We ran r2SCAN+rVV10 on O6 Rb1 Se2 Y1 (space group Pnma, no. 62) and found that its adhesion energy per unit area on Ag(111) calculated with r2SCAN+rVV10 is 0.43 J/m².

We ran r2SCAN+rVV10 on downeyite (SeO2) and found that its adhesion energy per unit area on Ag(111) calculated with r2SCAN+rVV10 is 0.45 J/m², its interface energy with Ag(111) (r2SCAN+rVV10) is 1.17 J/m² and its wetting ratio Wad/2γ with Ag(111) (r²SCAN+rVV10) is 0.19.

When θ-Al2O3 (space group C2/m) is calculated with r2SCAN+rVV10, the adhesion energy per unit area on Ag(111) calculated with r2SCAN+rVV10 is 0.53 J/m², the interface energy with Ag(111) (r2SCAN+rVV10) is 1.64 J/m² and the wetting ratio Wad/2γ with Ag(111) (r²SCAN+rVV10) is 0.23.

When Au2 Ba1 Ge1 Se4 (space group I222, no. 23) is calculated with r2SCAN+rVV10, the adhesion energy per unit area on Ag(111) calculated with r2SCAN+rVV10 is 0.82 J/m², the interface energy with Ag(111) (r2SCAN+rVV10) is 0.66 J/m² and the wetting ratio Wad/2γ with Ag(111) (r²SCAN+rVV10) is 0.35.

When BaTi2Nb2O6 (space group P4/mmm) is calculated with r2SCAN+rVV10, the adhesion energy per unit area on Ag(111) calculated with r2SCAN+rVV10 is 0.95 J/m² and the wetting ratio Wad/2γ with Ag(111) (r²SCAN+rVV10) is 0.40.

We ran r2SCAN+rVV10 on perovskite SrHfS3 (space group Pnma, no. 62) and found that its adhesion energy per unit area on Ag(111) calculated with r2SCAN+rVV10 is 0.78 J/m², its interface energy with Ag(111) (r2SCAN+rVV10) is 1.22 J/m² and its wetting ratio Wad/2γ with Ag(111) (r²SCAN+rVV10) is 0.33.